Simulation summary

formula & symmetry & system & functional & E_strain [meV atom⁻¹] & uniaxial stress σ (positive in tension) [GPa] \\
\hline
HfZrO4 & Pc & -1% uniaxial strain along [010] & LDA & 0.995 & -2.987 \\